DFT results

Au4In3Sn3 [P3m1, #156] was studied in DFT (r2SCAN), where its G-modulus equals 17.4 GPa, its Young's modulus of elasticity equals 48.5 GPa, its Poisson ratio (ν) equals 0.40, its density equals 10.5 g/cc, its bulk modulus of elasticity equals 76.9 GPa and its universal anisotropy index (5G_V/G_R + K_V/K_R − 6) equals 0.69.